Calculated properties

[RPBE] a single Cu adatom on Co(0001) with Zr in a quarter of its top layer (remark: not checked against measurements; the added element's arrangement is assumed): hopping diffusion barrier in the easiest direction = 0.583 eV
[transition-state theory on RPBE//r2SCAN+rVV10] Re(0001) with its terrace covered by 3.8 F per nm², etch step *ReF3 + *F → ReF4(g) (the Re is an adatom, and takes F from the terrace), 1.05 nm² supercell (remark: not checked against measurements; a structure isn't fully relaxed; the path was followed in a higher electronic state; the products lie above the transition state): log10 of the rate constant of crossing the barrier in s⁻¹ (from an intermediate, 25 °C) = 3.0, log10 of the rate constant of crossing the barrier in s⁻¹ (from an intermediate, 250 °C) = 7.4, log10 of the rate constant of crossing the barrier in s⁻¹ (from an intermediate, 600 °C) = 9.7
[r2SCAN+rVV10//rev-vdW-DF2] CH2NCCH adsorbed on the Al/Co-terminated CoAl(110) surface (remark: the same calculation in rev-vdW-DF2 missed its lab check on binding energies; the slab's lower magnetic state isn't used): harmonic free energy of adsorption at 10 Pa (200 °C) = -2.45 eV, harmonic free energy of adsorption at 10 Pa (300 °C) = -2.15 eV, harmonic free energy of adsorption at 10 Pa (400 °C) = -1.85 eV
[r2SCAN on HSE06 geometries] InGaZnO4 (IGZO) (space group P2/m, No. 10), Fe_{Ga}, Ga and Zn ordered in rows, charge +1, spin 2, about Cs symmetry, nucleus: Zn with 4 O at 1.97 to 2.00 Å, 3.33 Å from the atom with the most spin, mean of 2 alike: net spin on the atom (in its Voronoi cell) = 0.010 electrons
[r2SCAN on r2SCAN+rVV10 geometries] clean (110) surface of RuAl, Si atom (in SiH; bonded to H, and to 2 Ru of the surface) of reacted SiH2I2 (split into SiH (on Ru), H (on Ru), I (on Ru) and I (on Al and Ru)), coverage 1.00 × 10¹⁴ cm⁻² (remark: other products may be lower): Bader charge of Si (ground state) = 1.20 e, Bader charge of Si (with the core hole, counting its charge) = 0.02 e, adsorbate's gain of Bader electrons with the core hole (which overstates the charge transfer) = 1.82
[ωB97X-D3(BJ)] gaseous V(SiH3)Cl3⁺, triplet, rearranged, cation of: trichloro(silyl)vanadium: zero-point energy = 0.820 eV, highest harmonic wavenumber = 2370 cm-1
[r2SCAN+rVV10] polar orthorhombic (Pca21) ZrO2 with Mg on 3.12% of the cation sites and compensating vacancies on 1.56% of the O sites, (001) layer biaxially strained by +3%, one Zr31MgO63 quasirandom cell, no configurational averaging: density = 5.660 g/cm³, effective polar phonon frequency = 272 cm-1
[optB88-vdW//rev-vdW-DF2] MoHCp adsorbed on Mo(321) (remark: the same calculation in rev-vdW-DF2 missed its lab check): formation energy (against Mo(s), CH4(g) and H2(g)) = 3.33 eV
[ωB97X-D3(BJ)] gaseous SnCl2I2⁻, doublet, anion of: dichlorodiiodotin: Hirshfeld charge on the Sn atom = 0.27 e, Hirshfeld charge on each Cl atom = -0.31 e, Hirshfeld charge on each I atom = -0.33 e, Hirshfeld spin population on the Sn atom = 0.29, Hirshfeld spin population on each Cl atom = 0.06, Hirshfeld spin population on each I atom = 0.29
[rev-vdW-DF2//r2SCAN+rVV10] hydroxylated monoclinic HfO2(-111), with 2.3 terminal OH and 2.3 bridging OH per nm², reaction O-Hf(C5H5)(NMe2)2* + O3 → O-Hf(NMe2)2(C5H5O3)* (oxidant's insertion; following O-H* + HfCp(NMe2)3 → O-Hf(C5H5)(NMe2)2* + HNMe2; the grafted Hf is bonded to two O of the surface), 1.31 nm² cell (remark: not checked against measurements): adsorption energy before reaction (negative if bound) = -0.27 eV, reaction energy (from the separated reactants to the product) = -0.97 eV
[PBE0-D3(BJ)] gaseous SF: S-F distance (centre to ligand) = 1.596 Å, intrinsic atomic orbital charge on the central S = 0.40 e, Bader charge on the central S = 0.64 e
[HSE06 on r2SCAN geometries] a-In–Ga–Zn–O with cation ratio In:Ga:Zn = 10:1:1, O atom (bonded to 3 In and 1 Zn; 2.75 Å from the defect) at an O vacancy (charge +2; the missing O was bonded to 2 In and 1 Ga; nearest metals In at 2.0 Å, In at 2.2 Å, Ga at 2.3 Å, In at 3.6 Å and Zn at 3.8 Å) (remark: such values missed their lab check; a learned potential made the glass; includes a lasting rearrangement of the glass): quadrupole coupling C_Q of ¹⁷O = 1.35 MHz
[r2SCAN + Boltzmann transport] single chlorine atom per cell adsorbed on the (110) face of fluorite-phase AuAl2, cell cross-section parallel to the surface: 153 Å² (remark: this method missed its lab check on pure metals; the bare face reconstructs in this cell): diffuseness 1 - p of electron scattering (share of drift momentum lost, 0 if specular) = 0.384, added resistivity times thickness per surface of a thick film (averaged over current directions) = 6.82 μΩ cm nm, added resistivity times thickness per surface of a thick film (current along [1-10]) = 5.10 μΩ cm nm, added resistivity times thickness per surface of a thick film (current along [001]) = 8.48 μΩ cm nm, diffuse-scattering cross-section per defect = 15.3 Å², rise in resistivity times thickness over the clean surface's, scaled to one defect per nm² = 2.71 μΩ cm nm
[r2SCAN-D4/SMD//B3LYP-D4] Si–O bond cleavage in Si(OH)3-OSi(OSiH3)3 (a cluster model of SiO2) by HF in aqueous solution, 3 additional explicit water molecules, 1 M etchant, associative mechanism (remark: this method missed its lab check; the change with temperature is unreliable): log10 of the Eyring rate per bond in s⁻¹ (80 °C, 1 mol/L of etchant) = 3.3
[transition-state theory on optB88-vdW//r2SCAN+rVV10] clean (111) surface of copper, HfCl4 adsorbed on a full inhibitor layer of benzotriazole (bound by benzotriazole → C6H4N3* + ½ H2; 4.7 per nm²), 1.48 nm² supercell, gas pressure 10 Pa (remark: not checked against measurements; with estimated vibrations): log10 of the equilibrium fractional coverage by the intact molecule, ignoring reactions (250 °C) = -9.2
[r2SCAN-D4//ωB97X-D3(BJ)] dissociative attachment process e + Al(O)H → O⁻ + AlH in the gas phase (remark: not checked against measurements): thermochemical threshold energy at 0 K = 3.93 eV